DFT results

DFT-r2SCAN predicts that cubic MgFeIr2 (110) in Fm-3m, no. 225 (8.5 Å film) (remark: doubtful) has an orbital moment of the most magnetic element of 0.100 Bohr magnetons.

DFT (LDA) predicts that a neutral native Ba interstitial (Ba_i) in tetragonal BaZnIn6 in P4/mmm, no. 123 (32-atom cell, from the pure elements) (remark: doubtful: it includes the strain energy of another functional's geometry) has an E_form of 0.37 eV.